{"formula": "MoTeS on SbI3", "xc": "r²SCAN+rVV10 with HSE06 band edges", "CBM of MoTeS relative to SbI3 [eV]": -0.689}
{"formula": "MoTeS on WSeTe", "xc": "r²SCAN+rVV10 with HSE06 band edges", "remark": "unreliable, as it has next to no gap", "CBM of MoTeS relative to WSeTe [eV]": -1.294}
{"formula": "GaSe on GeH", "xc": "r²SCAN+rVV10 with HSE06 band edges", "CBM of GaSe relative to GeH [eV]": -0.190}
{"formula": "WS2/MoSi2N4 van der Waals heterostructure", "xc": "r²SCAN+rVV10 with HSE06 band edges", "CBM of WS2 relative to MoSi2N4 [eV]": -0.216}
{"formula": "PtSeS on Mo0.75W0.25Te2", "xc": "r²SCAN+rVV10 with HSE06 band edges", "CBM of PtSeS relative to Mo0.75W0.25Te2 [eV]": -0.785}
{"formula": "CdPSe3/GeSe van der Waals heterostructure", "xc": "r²SCAN+rVV10 with HSE06 band edges", "CBM of CdPSe3 relative to GeSe [eV]": -0.670}
{"formula": "ZrNCl/MoS2 van der Waals heterostructure", "xc": "r²SCAN+rVV10 with HSE06 band edges", "CBM of ZrNCl relative to MoS2 [eV]": -0.360}
{"formula": "MoTe2/phosphorene van der Waals heterostructure", "xc": "r²SCAN+rVV10 with HSE06 band edges", "CBM of MoTe2 relative to phosphorene [eV]": 0.047}
{"formula": "WS2/Sb2Te3 van der Waals heterostructure", "xc": "r²SCAN+rVV10 with HSE06 band edges", "CBM of WS2 relative to Sb2Te3 [eV]": 0.677}
{"formula": "ZrNCl/MoSe2 van der Waals heterostructure", "xc": "r²SCAN+rVV10 with HSE06 band edges", "CBM of ZrNCl relative to MoSe2 [eV]": -0.703}
{"formula": "MoSi2N4 on SnS", "xc": "r²SCAN+rVV10 with HSE06 band edges", "CBM of MoSi2N4 relative to SnS [eV]": -0.711}
{"formula": "SnS/ZrNCl van der Waals heterostructure", "xc": "r²SCAN+rVV10 with HSE06 band edges", "remark": "unreliable, as it has next to no gap", "CBM of SnS relative to ZrNCl [eV]": 1.582}